Calculated properties

Crystal & Symmetry & System & Method & Result \\
\hline
manganese iron boride (MnFeB2) & Pmc2_1 & - & DFT (PBEsol) & lattice parameter a 2.952 Å; b-axis length 4.034 Å; unit-cell parameter c 5.372 Å; volumetric mass density 6.873 g/cm^3; mean nearest-neighbour (NN) spacing 1.966 Å; minimum interatomic distance 1.793 Å \\
ThCr2Si2-type LaPd2As2 & - & - & DFT (PBE) & lattice parameter a 4.345 Å; unit-cell parameter c 10.54 Å \\
Zr2CN & P4/mmm & - & r2SCAN meta-GGA & lattice parameter a 3.289 Å; unit-cell parameter c 4.642 Å \\
LiCuHBr & R3m & - & DFT (PBE) & lattice parameter a 3.773 Å; unit-cell parameter c 16.80 Å; volumetric mass density 3.640 g/cm^3; mean nearest-neighbour (NN) spacing 1.957 Å; minimum interatomic distance 1.556 Å \\
HfZrSi2O8 & I-4m2 & substitutional Fe on the Si site (Fe_Si) (site 2 of 2), 25% Fe doping & DFT (PBE) & lattice parameter a 6.677 Å; unit-cell parameter c 6.103 Å; average bond length at the dopant site (4 nearest neighbors) 1.773 Å; relative change in volume per atom 2.279 % \\
intermetallic Al2Cu & - & (001)-oriented slab, ~13 Å slab cut parallel to the {111} planes of the cubic parent structure & DFT (PBEsol) & lattice parameter a 2.746 Å; b-axis length 4.712 Å; mean nearest-neighbour (NN) spacing 2.602 Å; vertical distance between the top and bottom atoms 11.13 Å \\
Nb2CN & Imm2 & - & DFT (PBE) & lattice parameter a 3.007 Å; b-axis length 5.735 Å; unit-cell parameter c 5.209 Å \\
WC-type MoN & - & substitutional W on the Mo site (W_Mo), 5.56% W doping & DFT (PBE) & lattice parameter a 2.875 Å; unit-cell parameter c 2.852 Å; average bond length at the dopant site (6 nearest neighbors) 2.162 Å; relative change in volume per atom 0.129 % \\